First-principles data

crystal & system & functional & remark & 0 K thermochemical threshold energy [eV] \\
\hline
the gas-phase dissociative electron attachment e⁻ + P(O)H2 → P(O)H + H⁻ & - & PBE0-D3(BJ)//ωB97X-D3(BJ) & not checked against measurements & 1.63 \\
electron-impact fragmentation of RhOBr gas into the cation RhO⁺ and the atomic anion Br⁻ & - & CCSD(T)//ωB97X-D3(BJ) & not checked against measurements; some of this molecule's thresholds have a large triples correction & 8.21 \\
process GeHFCl$_{2}$(g) + e⁻ → GeHCl$_{2}$(g) + F⁺(g) + 2e⁻ & - & B2GP-PLYP-D3(BJ)//ωB97X-D3(BJ) & not checked against measurements & 22.64 \\
FeO(OH)⁻ formation through loss of neutral OH in DEA to gaseous FeO(OH)$_{2}$ & - & PBE0-D3(BJ)//ωB97X-D3(BJ) & not checked against measurements; the double hybrid and the other functionals disagree & 0.84 \\
gas-phase ion-pair formation e⁻ + Bi(OtBu) → Bi⁻ + OtBu⁺ (rearranged) + e⁻ & - & CCSD(T)//ωB97X-D3(BJ) & not checked against measurements & 7.16 \\
gas-phase dissociative electron attachment e⁻ + V(vinyl)Cl3 → V(vinyl)Cl2⁻ (rearranged) + Cl & - & CCSD(T)//ωB97X-D3(BJ) & not checked against measurements; a large triples correction & 1.25 \\
gas-phase ion-pair formation e⁻ + Ge(CH2tBu)Cl3 → Ge(CH2tBu)Cl2⁺ + Cl⁻ + e⁻ & - & PBE0-D3(BJ)//ωB97X-D3(BJ) & not checked against measurements & 7.64 \\
gas-phase dissociative ionization e⁻ + InMe2(iPr) → InMe(iPr)⁺ + CH3 + 2 e⁻ & - & ωB97M-V//ωB97X-D3(BJ) & not checked against measurements & 8.40 \\
process BiOCl(g) + e⁻ → BiCl(g) + O⁺(g) + 2e⁻ & - & B2GP-PLYP-D3(BJ)//ωB97X-D3(BJ) & not checked against measurements & 17.19 \\
electron-impact fragmentation of SiH$_{2}$(C$_{2}$H$_{4}$) gas into the anion SiH$_{2}$⁻ and the cation C$_{2}$H$_{4}$⁺ & - & r2SCAN-D4//ωB97X-D3(BJ) & not checked against measurements & 10.99 \\
gas-phase ion-pair formation e⁻ + IrCp(CO)(CNMe) → IrCp(CNMe)⁻ + CO⁺ + e⁻ & CNMe: methyl isocyanide & r2SCAN-D4//ωB97X-D3(BJ) & not checked against measurements & 15.54 \\
GeH$_{3}$⁻ + ZnCl fragmentation channel in DEA to gaseous Zn(GeH$_{3}$)Cl & - & PBE0-D3(BJ)//ωB97X-D3(BJ) & not checked against measurements & 1.34 \\
loss of Br⁻ from MoBr(CO)2 on gas-phase electron attachment to leave neutral Mo(CO)2 & - & B2GP-PLYP-D3(BJ)//ωB97X-D3(BJ) & not checked against measurements; a ground state's spin is unsure & 0.40 \\
gas-phase dissociative ionization e⁻ + Ta(NtBu)(OH)3 → Ta(NtBu)(OH)2⁺ + OH + 2 e⁻ & - & B2GP-PLYP-D3(BJ)//ωB97X-D3(BJ) & not checked against measurements & 12.24 \\
NH$_{2}$⁻ formation from gaseous Te(NH$_{2}$)$_{2}$ by electron-induced ion-pair dissociation, leaving Te(NH$_{2}$)⁺ & - & r2SCAN-D4//ωB97X-D3(BJ) & not checked against measurements; a ground state's spin is unsure & 9.67 \\
process SiCl$_{2}$(g) + e⁻ → SiCl(g) + Cl⁺(g) + 2e⁻ & - & PBE0-D3(BJ)//ωB97X-D3(BJ) & not checked against measurements & 17.38 \\
the gas-phase dissociative electron attachment e⁻ + GaMe2(OEt) → GaMe(OEt) + CH3⁻ & - & r2SCAN-D4//ωB97X-D3(BJ) & not checked against measurements & 3.05 \\
the gas-phase dissociative electron attachment e⁻ + In(SiMe3)Cl2 → In(SiMe3)Cl + Cl⁻ & - & PBE0-D3(BJ)//ωB97X-D3(BJ) & not checked against measurements & 0.38 \\
electron-attachment-induced cleavage of vapor-phase ReO$_{2}$F$_{2}$ into neutral ReO$_{2}$F and the atomic fluorine anion & - & CCSD(T)//ωB97X-D3(BJ) & not checked against measurements; some of this molecule's thresholds have a large triples correction & 0.75 \\
process IrOCl$_{3}$(g) + e⁻ → IrOCl$_{2}$(g) + Cl⁺(g) + 2e⁻ & - & PBE0-D3(BJ)//ωB97X-D3(BJ) & not checked against measurements & 15.07 \\
process GeCl$_{3}$(OCH$_{2}$CF$_{3}$)(g) + e⁻ → GeCl$_{2}$(OCH$_{2}$CF$_{3}$)(g) + Cl⁺(g) + 2e⁻ & - & r2SCAN-D4//ωB97X-D3(BJ) & not checked against measurements & 16.73 \\
gas-phase dissociative ionization e⁻ + ZrCp2Cl → ZrCpCl + Cp⁺ + 2 e⁻ & - & ωB97M-V//ωB97X-D3(BJ) & not checked against measurements & 12.88 \\
the gas-phase dissociative ionization e⁻ + Ir(MeCp)(CO)2 → Ir(CO)2⁺ + MeCp + 2 e⁻ & - & B2GP-PLYP-D3(BJ)//ωB97X-D3(BJ) & not checked against measurements; a ground state's spin is unsure & 12.92 \\
process NiO(OH)(g) + e⁻ → Ni(OH)(g) + O⁺(g) + 2e⁻ & - & PBE0-D3(BJ)//ωB97X-D3(BJ) & not checked against measurements & 17.68 \\